Simulation summary

Ni2SbTe2 (P63/mmc), (0001) surface, slab: large / r2SCAN / E_ads(F) from r2SCAN 0.96 eV
nickeline (NiAs) (P63/mmc), (10-10) facet, slab: large / r2SCAN / E_ads(F) from r2SCAN 0.19 eV